Simulation summary

With harmonic transition-state theory on r2SCAN+rVV10//rev-vdW-DF2, we obtain for the reaction SiBrN(CH3)2* → SiN(CH3)2* + Br* on Si-terminated C54-TiSi2(111) (remark: the same calculation in rev-vdW-DF2 missed its lab check on barriers) a log₁₀ of the forward rate constant k_f (s⁻¹) at 200 °C of 7.8, a log₁₀ of the forward rate constant k_f (s⁻¹) at 300 °C of 8.9, a log₁₀ of the forward rate constant k_f (s⁻¹) at 400 °C of 9.6 and a log10 of the site-normalized backward rate constant in s⁻¹ at unit coverages, 300 °C of 10.1.

With harmonic transition-state theory on r2SCAN+rVV10//rev-vdW-DF2, we obtain for the reaction CH3CH(CH3)NCHCHNH* → CH3CH(CH3)NCHCHN* + H* on Ni/Si-terminated NiSi(111) (remark: the same calculation in rev-vdW-DF2 missed its lab check on barriers; the surface itself rearranges) a log₁₀ of the forward rate constant k_f (s⁻¹) at 200 °C of 0.2, a log₁₀ of the forward rate constant k_f (s⁻¹) at 300 °C of 2.7 and a log₁₀ of the forward rate constant k_f (s⁻¹) at 400 °C of 4.4.

With harmonic transition-state theory on RPBE//rev-vdW-DF2, we obtain for CH3CHC* dissociation to CH3CC* + H* on the CoAl(110) surface exposing both Al and Co a log₁₀ of the forward rate constant k_f (s⁻¹) at 200 °C of 6.5, a log₁₀ of the forward rate constant k_f (s⁻¹) at 300 °C of 7.8, a log₁₀ of the forward rate constant k_f (s⁻¹) at 400 °C of 8.7 and a log10 of the site-normalized backward rate constant in s⁻¹ at unit coverages, 300 °C of 5.1.

Calculations on the reaction Ti(Cp)* → Ti(cyclo[CCHCHCHCH])* + H* on Al-terminated γ-TiAl(110) with harmonic transition-state theory on RPBE//rev-vdW-DF2 yield a log₁₀ of the forward rate constant k_f (s⁻¹) at 200 °C of -7.7, a log₁₀ of the forward rate constant k_f (s⁻¹) at 300 °C of -4.2, a log₁₀ of the forward rate constant k_f (s⁻¹) at 400 °C of -1.7 and a log10 of the site-normalized backward rate constant in s⁻¹ at unit coverages, 300 °C of 0.2.